Calculated properties

compound	symmetry	case	measured	theory	result
Ti₂TaO₆	#113	-	-	r2SCAN+U	calculated density 6.21 g cm⁻³; signed distance to the hull of all other phases (positive above) 1 meV per atom
SrRuO4	Pbcm	-	-	r2SCAN meta-GGA	largest atom-resolved magnetic moment 0.84 μB; magnetization 0.00 T; magnitude of the spin polarisation P at the Fermi energy 0.00 %; energy of the lowest non-ferromagnetic order relative to the ferromagnetic state -31 meV per magnetic atom
Ti₂Fe₃Ga	#194	-	-	r2SCAN meta-GGA	largest atom-resolved magnetic moment 2.23 μB; magnetization 0.53 T; magnitude of the spin polarisation P at the Fermi energy 7 %
FeCo₃Ni₃B₃	#186	-	-	DFT (PBEsol)	shear modulus G 95 GPa; Young's modulus E 254 GPa
Hf₄PtSi₅	#47	without spin polarization	-	r2SCAN meta-GGA	V/N 16.2 Å^3/atom
Ni₄Pd	#8	-	-	r2SCAN+rVV10	net magnetic moment μ 0.68 μB/atom
BiRh₃S₆	#166	-	-	r2SCAN+rVV10	net magnetic moment μ 0.00 μB/atom
Ge₂Bi₅	#10	-	-	r2SCAN+rVV10	calculated density 8.84 g cm⁻³; signed distance to the hull of all other phases (positive above) 53 meV per atom; atomization energy per atom 2.93 eV atom⁻¹; total DOS at the Fermi energy 0.20 per eV per atom
K12BiInSn4O18	Cm	-	-	r2SCAN+rVV10	calculated density 4.12 g cm⁻³; signed distance to the hull of all other phases (positive above) 32 meV per atom; atomization energy per atom 4.00 eV atom⁻¹
MgMn2SbN	P4/mmm	-	-	r2SCAN meta-GGA	enthalpy of formation -0.50 eV atom⁻¹
Be₂InSi₂N₅	#33	-	-	r2SCAN meta-GGA	enthalpy of formation -1.03 eV atom⁻¹
tetragonal Nb₄N₃	-	-	NbN0.75 (alloy): band gap 0 eV (metallic, no gap)	r2SCAN meta-GGA	theoretical band gap 0.00 eV
La₂Fe₃CoGe₄ (010) surface	#21	without spin polarization	-	DFT (PBEsol)	vacuum work function 2.13 eV
PtCrO₄	#109	-	-	the RPA on the volume (on r2SCAN's orbitals)	RPA equilibrium volume 10.26 Å^3/atom
BaZnSbTe4	Pccm	-	-	r2SCAN meta-GGA	enthalpy of formation -0.78 eV atom⁻¹
V₈C₇	#69	without spin polarization	-	r2SCAN meta-GGA	enthalpy of formation -0.61 eV atom⁻¹